| Crystal | Symmetry | Case | Theory | Remark | Result | measured |
|---|---|---|---|---|---|---|
| tetragonal Mn-Ni-Al compound MnNi$_{2}$Al$_{3}$ | P4/mmm, #123 | - | AM05 | - | density of states within about 0.2 eV of the Fermi level 0.467 states/eV per atom; spin polarisation near the Fermi level -18.03 %; largest spin moment on one atom 2.064 μB | - |
| rhombohedral Cu$_{2}$HfBr$_{6}$ (copper hafnium bromide) | R$\bar{3}$, #148 | - | PBEsol | - | mean electronic relative permittivity 5.672; long-wavelength refractive index (mean over directions) 2.382 | - |
| monoclinic Br2 I1 Tl1 | C2/m, #12 | - | AFQMC | - | cohesive energy 2.184 eV/atom | - |
| tetragonal Mn-W-V compound MnWV$_{4}$ | I$\bar{4}$m2, #119 | - | PBEsol | - | density of states within about 0.4 eV of the Fermi level 0.902 states/eV per atom; spin polarisation near the Fermi level 38.42 %; highest zone-centre vibration of the computed cell 449.8 cm⁻¹; largest spin moment on one atom 2.484 μB; energy of mixing from WV2 and MnV2 in the Fd-3m structure 53.94 meV/atom | - |
| D03 Fe$_{3}$Si | - | -2.4% uniaxial strain along [001], other dimensions held | HSE06 | doubtful | energy relative to the unstrained cell -25.37 meV/atom; uniaxial stress, positive in tension 4.790 GPa | - |
| ZrVP | P-62m | - | AM05 | - | density of states within about 0.2 eV of the Fermi level 0.886 states/eV per atom; spin polarisation near the Fermi level -18.48 %; largest spin moment on one atom 0.758 μB | - |
| Y6WO12 | R-3 | - | r2SCAN | - | static dielectric constant 22.4 | - |
| gittinsite (CaZrSi$_{2}$O$_{7}$) | - | - | LDA | - | mean electronic relative permittivity 3.399; long-wavelength refractive index (mean over directions) 1.844 | refractive index 1.736 (gittinsite, at 589 nm) |
| tetragonal Hf-Ru-Rh compound Hf$_{2}$RuRh | P4/mmm, #123 | - | PET-OMat-S (machine-learned potential) | - | formation energy -0.82 eV/atom | - |
| trigonal Cd8 S1 Se7 | P3m1, #156 | - | CAM-B3LYP | - | calculated band gap 3.98 eV | - |
| monoclinic Na2 S3 Se1 Sn1 Zr1 | Pm, #6 | - | r2SCAN | - | volume 22.8 Å³/atom | - |
| cubic Mo-Ru-Ni-Al compound MoRuNiAl | F$\bar{4}$3m, #216 | - | HSE06 | - | net magnetic moment 0.75 μB/atom | - |
| tetragonal Mg$_{6}$ZnO$_{7}$ (magnesium zinc oxide) | I4/mmm, #139 | - | SevenNet-0 (machine-learned potential) | - | elastic constant C44 99.45 GPa; Poisson's ratio (Hill average) 0.248; longitudinal speed of sound in a polycrystal 8.034 km/s; transverse speed of sound in a polycrystal 4.648 km/s; elastic Debye temperature 719.8 K | - |
| orthorhombic GaAlAs$_{2}$ (gallium aluminum arsenide) | Pmm2, #25 | - | r2SCAN | - | transverse speed of sound in a polycrystal 3.206 km/s; elastic Debye temperature 373.4 K | - |
| Ta3Ga3B | Imm2 | - | r2SCAN | - | volume 14.6 Å³/atom | - |
| orthorhombic VRuIr$_{2}$O$_{8}$ (vanadium ruthenium iridium oxide) | Immm, #71 | - | PBEsol | doubtful: the cell and its end members may not have kept one structure | energy of mixing from RuIrO4 and VIrO4 in the Cmmm structure 2.153 meV/atom | - |